DFT results

According to transition-state theory with Eckart tunneling on ωB97M-V//ωB97X-D3(BJ), the gas-phase ligand-exchange reaction ReF$_6$ + AlH(CH$_3$)$_2$ → ReHF$_5$ + Al(CH$_3$)$_2$F (remark: not checked against measurements; overstated, as the saddle lies below the reactants; strong spin-orbit coupling is left out) has a log10 of the rate constant in cm³ molecule⁻¹ s⁻¹ (100 °C, high-pressure limit) of -14.5, a log10 of the rate constant in cm³ molecule⁻¹ s⁻¹ (200 °C, high-pressure limit) of -14.6, a log10 of the rate constant in cm³ molecule⁻¹ s⁻¹ (300 °C, high-pressure limit) of -14.6 and a log10 of the rate constant in cm³ molecule⁻¹ s⁻¹ (400 °C, high-pressure limit) of -14.6.
At the transition-state theory with Eckart tunneling on r²SCAN-D4//ωB97X-D3(BJ) level, the gas-phase ligand exchange MoCp2Cl2 + BH3 → MoHCp2Cl + BH2Cl (remark: not checked against measurements) shows a log10 of the rate constant in cm³ molecule⁻¹ s⁻¹ (100 °C, high-pressure limit) of -19.1, a log10 of the rate constant in cm³ molecule⁻¹ s⁻¹ (200 °C, high-pressure limit) of -18.0, a log10 of the rate constant in cm³ molecule⁻¹ s⁻¹ (300 °C, high-pressure limit) of -17.3 and a log10 of the rate constant in cm³ molecule⁻¹ s⁻¹ (400 °C, high-pressure limit) of -16.7.
At the transition-state theory with Eckart tunneling on ωB97M-V//ωB97X-D3(BJ) level, the gas-phase abstraction Sc(Me-amd)3 + OH → Sc(CH3NC(CH2)NCH3)(Me-amd)2 + H2O (Me-amd: N,N'-dimethylacetamidinate) (remark: not checked against measurements; overstated, as the saddle lies below the reactants) shows a log10 of the rate constant in cm³ molecule⁻¹ s⁻¹ (100 °C, high-pressure limit) of -12.6, a log10 of the rate constant in cm³ molecule⁻¹ s⁻¹ (200 °C, high-pressure limit) of -12.9, a log10 of the rate constant in cm³ molecule⁻¹ s⁻¹ (300 °C, high-pressure limit) of -13.0 and a log10 of the rate constant in cm³ molecule⁻¹ s⁻¹ (400 °C, high-pressure limit) of -13.1.
At the transition-state theory with Eckart tunneling on PW6B95-D3(BJ)//ωB97X-D3(BJ) level, the vapor-phase conversion of SiH$_3$N(CH$_3$)$_2$ and CF$_3$ into SiH$_3$N(CH$_2$)(CH$_3$) and CHF$_3$ by an abstraction mechanism shows a log10 of the rate constant in cm³ molecule⁻¹ s⁻¹ (100 °C, high-pressure limit) of -14.9, a log10 of the rate constant in cm³ molecule⁻¹ s⁻¹ (200 °C, high-pressure limit) of -14.7, a log10 of the rate constant in cm³ molecule⁻¹ s⁻¹ (300 °C, high-pressure limit) of -14.6 and a log10 of the rate constant in cm³ molecule⁻¹ s⁻¹ (400 °C, high-pressure limit) of -14.4.
According to transition-state theory with Eckart tunneling on PBE0-D3(BJ)//ωB97X-D3(BJ), the gas-phase protolysis InClI2 + HI → InI3 + HCl (remark: the same calculation in ωB97M-V missed its lab check on rates; overstated, as the saddle lies below the reactants) has a log10 of the rate constant in cm³ molecule⁻¹ s⁻¹ (100 °C, high-pressure limit) of -10.6, a log10 of the rate constant in cm³ molecule⁻¹ s⁻¹ (200 °C, high-pressure limit) of -11.2, a log10 of the rate constant in cm³ molecule⁻¹ s⁻¹ (300 °C, high-pressure limit) of -11.6 and a log10 of the rate constant in cm³ molecule⁻¹ s⁻¹ (400 °C, high-pressure limit) of -11.9.
At the transition-state theory with Eckart tunneling on ωB97M-V//ωB97X-D3(BJ) level, the gas-phase protolysis TaF5 + CH3CH2OH → Ta(CH3CH2O)F4 + HF (remark: this method missed its lab check on rates; overstated, as the saddle lies below the reactants) shows a log10 of the rate constant in cm³ molecule⁻¹ s⁻¹ (100 °C, high-pressure limit) of -12.9, a log10 of the rate constant in cm³ molecule⁻¹ s⁻¹ (200 °C, high-pressure limit) of -13.2, a log10 of the rate constant in cm³ molecule⁻¹ s⁻¹ (300 °C, high-pressure limit) of -13.4 and a log10 of the rate constant in cm³ molecule⁻¹ s⁻¹ (400 °C, high-pressure limit) of -13.6.
At the transition-state theory with Eckart tunneling on PBE0-D3(BJ)//ωB97X-D3(BJ) level, the gas-phase ligand exchange W(CH3)6 + GeH4 → WH(CH3)5 + GeH3CH3 (remark: not checked against measurements) shows a log10 of the rate constant in cm³ molecule⁻¹ s⁻¹ (100 °C, high-pressure limit) of -26.6, a log10 of the rate constant in cm³ molecule⁻¹ s⁻¹ (200 °C, high-pressure limit) of -24.1, a log10 of the rate constant in cm³ molecule⁻¹ s⁻¹ (300 °C, high-pressure limit) of -22.5 and a log10 of the rate constant in cm³ molecule⁻¹ s⁻¹ (400 °C, high-pressure limit) of -21.3.
According to transition-state theory with Eckart tunneling on r²SCAN-D4//ωB97X-D3(BJ), the gas-phase protolysis WO2Cl2 + CH3SH → WO2(CH3S)Cl + HCl (remark: the same calculation in ωB97M-V missed its lab check on rates) has a log10 of the rate constant in cm³ molecule⁻¹ s⁻¹ (100 °C, high-pressure limit) of -20.4, a log10 of the rate constant in cm³ molecule⁻¹ s⁻¹ (200 °C, high-pressure limit) of -19.2, a log10 of the rate constant in cm³ molecule⁻¹ s⁻¹ (300 °C, high-pressure limit) of -18.3 and a log10 of the rate constant in cm³ molecule⁻¹ s⁻¹ (400 °C, high-pressure limit) of -17.7.